Computed values

an extra N atom in amorphous TiSi, in one cell, at the highest saddle of the easiest endless path, with nearby atoms Ti 1.93, Si 1.95, Si 2.01, Ti 2.02, Ti 2.04 Å away, without zero-point energy / PBEsol on rescaled r2SCAN geometries (remark: not checked against measurements; for H in metallic glasses such barriers are mostly above the measured ones; a learned potential made the glass) / activation energy for permeation per atom relative to N2 gas -0.08 eV
one additional F atom incorporated in an amorphous TiSi matrix, mean over cells, without zero-point energy / PBEsol on rescaled r2SCAN geometries (remark: not checked against measurements; a saddle's energy may be too low, if the glass itself settled; for H in metallic glasses such barriers are mostly above the measured ones; a learned potential made the glass) / activation energy for permeation per atom relative to F2 gas -1.14 eV
an extra O atom in amorphous WSi2, mean over cells, without zero-point energy / DFT-r2SCAN (remark: not checked against measurements; for H in metallic glasses such barriers are mostly above the measured ones; a learned potential made the glass) / Ea,perm (per atom, vs. triplet O2 gas) -0.57 eV
one additional F atom incorporated in an amorphous Ti37Al27C36 matrix, in one cell, at the highest saddle of the easiest endless path, with nearby atoms Al 1.73, Ti 2.01, Al 2.54 Å away, without zero-point energy / DFT-r2SCAN (remark: not checked against measurements; a cell of the glass isn't fully settled; for H in metallic glasses such barriers are mostly above the measured ones; a learned potential made the glass) / activation energy for permeation per atom relative to F2 gas -2.58 eV / activation energy for diffusion 1.71 eV